Simulation summary

We ran r2SCAN on the lutetium manganese hafnium nitride Lu$_2$MnHf$_2$N$_5$ in No. 12 and found that its bulk elastic modulus is 214 GPa.
When CsLa$_2$SbS$_2$ in No. 164 is calculated with r2SCAN+rVV10, the bulk elastic modulus is 44 GPa.
We ran r2SCAN on the strontium iridium arsenide SrIrAs in No. 198 and found that its bulk elastic modulus is 92 GPa.
When intermetallic La$_3$Mg$_3$Ni$_2$Ag in No. 189 is calculated with PBEsol, the bulk elastic modulus is 59 GPa.
We ran PBEsol on Hf2Zr5B4N4 in R-3m and found that its bulk elastic modulus is 241 GPa.
We ran r2SCAN on Li2BeO2 in I-42d and found that its bulk elastic modulus is 109 GPa.
When Mg$_{16}$Ge$_{16}$AsN$_{31}$ in No. 1 is calculated with r2SCAN, the bulk elastic modulus is 155 GPa.
When YAsTe in No. 62 is calculated with r2SCAN+rVV10, the bulk elastic modulus is 72 GPa.
We ran r2SCAN on NaY$_3$SiS$_7$ in No. 173 and found that its bulk elastic modulus is 68 GPa.
When the cesium silver telluride CsAgTe in No. 51 is calculated with r2SCAN, the bulk elastic modulus is 13 GPa.
When Mg2Pt7Au in P4/mmm is calculated with r2SCAN, the bulk elastic modulus is 205 GPa.
When plumbous oxide (PbO) in No. 39 is calculated with r2SCAN+rVV10, the bulk elastic modulus is 31 GPa. In experiments on PbO (massicot, Pbcm), the bulk modulus is 22.7 GPa (single crystal, isothermal, single-crystal XRD compression).
We ran r2SCAN on marcasite-type ruthenium diphosphide in No. 58 and found that its bulk elastic modulus is 200 GPa.
When C14 MgZn$_2$ is calculated with PBEsol, the bulk elastic modulus is 74 GPa. As measured, it has a bulk modulus of 59.4 GPa (C14).
When strontium metatantalate (SrTa$_2$O$_6$) in No. 123 is calculated with r2SCAN, the bulk elastic modulus is 217 GPa.
When ZnBeSiO$_4$ in No. 146 is calculated with r2SCAN, the bulk elastic modulus is 165 GPa.
We ran r2SCAN on the zirconium nitride Zr$_{16}$N$_{17}$ in No. 164 and found that its bulk elastic modulus is 217 GPa.
We ran r2SCAN on intermetallic Nd$_5$Er$_9$Pt$_6$ in No. 8 and found that its bulk elastic modulus is 61 GPa.
When germanium(IV) selenide (GeSe$_2$) in No. 137 is calculated with r2SCAN+rVV10, the bulk elastic modulus is 25 GPa.
When the niobium germanide Nb$_5$Ge$_4$ in No. 62 is calculated with r2SCAN, the bulk elastic modulus is 178 GPa.
When the strontium yttrium silicide SrY$_3$Si$_4$ in No. 2 is calculated with r2SCAN+rVV10, the bulk elastic modulus is 80 GPa.
We ran r2SCAN on Mn2Cr5SbO12 in P-3m1 and found that its bulk elastic modulus is 180 GPa.
When the lanthanum copper oxide La$_4$Cu$_2$O in No. 139 is calculated with r2SCAN, the bulk elastic modulus is 63 GPa.
We ran r2SCAN on the potassium barium oxide K$_2$Ba$_3$O$_4$ in No. 166 and found that its bulk elastic modulus is 41 GPa.
When AgInOF$_2$ in No. 62 is calculated with r2SCAN+rVV10, the bulk elastic modulus is 108 GPa.
We ran r2SCAN on the barium yttrium copper selenide BaYCuSe$_3$ in No. 11 and found that its bulk elastic modulus is 48 GPa.
When intermetallic V$_2$WRe$_4$Al in No. 139 is calculated with r2SCAN, the bulk elastic modulus is 302 GPa.
We ran PBEsol on Sc2Hf3 in Cmcm and found that its bulk elastic modulus is 86 GPa.
We ran PBEsol on K2MgSnSe2S2 in P-421m and found that its bulk elastic modulus is 24 GPa.
When the hafnium zirconium oxide Hf$_3$ZrO in No. 8 is calculated with r2SCAN, the bulk elastic modulus is 139 GPa.
When TiIrGe in Pnma is calculated with r2SCAN, the bulk elastic modulus is 205 GPa.
We ran r2SCAN on intermetallic NaMoNi$_4$Cu$_2$ in No. 119 and found that its bulk elastic modulus is 55 GPa.